PbCu₁₂Zn₆Ge₅S₂₄ (space group No. 5) was studied in r²SCANh, where its energy of formation equals -0.53 eV/atom.
FeNi₃Pt₂ (space group No. 65) was studied in r2SCAN meta-GGA, where its energy of formation equals -0.21 eV/atom.
CdSn₂O₂(PO₄)₂ (space group No. 14) was studied in r²SCAN+rVV10, where its energy of formation equals -2.09 eV/atom.
Sm₃Y₂Pt₂Pb (space group No. 111) was studied in r2SCAN meta-GGA, where its energy of formation equals -0.95 eV/atom.
BeV₂O₆ (space group No. 96) was studied in r²SCAN+U, where its energy of formation equals -2.44 eV/atom.
Ga₂Ge₂SeS (space group No. 160) was studied in r²SCAN+rVV10, where its energy of formation equals -0.45 eV/atom.
Within HSE06 hybrid DFT, RbHgF₃ (space group No. 62) is found to have an energy of formation of -2.03 eV/atom.
Within r2SCAN meta-GGA, LuMo(PO₄)₃ (space group No. 14) is found to have an energy of formation of -2.55 eV/atom.
PdZrO₄ (space group No. 65) was studied in r2SCAN meta-GGA, where its energy of formation equals -2.01 eV/atom.
Within r²SCAN+D4, SiTeS (space group P21/c) is found to have an energy of formation of -0.39 eV/atom.
Fe₂W₂MoO₁₂ (space group No. 60) was studied in r²SCAN+U, where its energy of formation equals -1.96 eV/atom.
Hf₅In₃ (space group No. 193) was studied in r2SCAN meta-GGA, where its energy of formation equals -0.20 eV/atom.
Pd₃Pb₃Bi₄ (space group No. 87) was studied in r²SCAN+rVV10, where its energy of formation equals -0.19 eV/atom.
Ag₃SF (space group No. 1) was studied in r²SCAN+rVV10, where its energy of formation equals -0.57 eV/atom.
Within r²SCAN+D4, Bi₂Se₂S (space group No. 166) is found to have an energy of formation of -0.45 eV/atom.
ScAsS (space group P4/nmm) was studied in r2SCAN meta-GGA, where its energy of formation equals -1.51 eV/atom.